{"compound": "KMnF3", "system": "(100) thin film, approximately 9 Å thick, with Cl on the outermost F sites", "method": "HSE12", "theoretical energy band gap [eV]": 4.78}
{"compound": "Ba2OsBiO6", "space_group": "No. 148", "system": "chlorine on the oxygen site, 1/18 substitution", "method": "r²SCAN+D3(BJ)", "remark": "not the ground state", "total spin magnetic moment of the cell [μB]": 8, "maximum local spin moment [μB]": 1.567}
{"compound": "YCu3Ga2", "space_group": "P63/mmc", "system": "(10-10) surface, 7.1 Å film", "method": "r²SCAN", "workfunction [eV]": 4.24}
{"compound": "Ag5CuAu2", "space_group": "No. 25", "method": "EAM (force field)", "V/N [Å3/atom]": 16.4}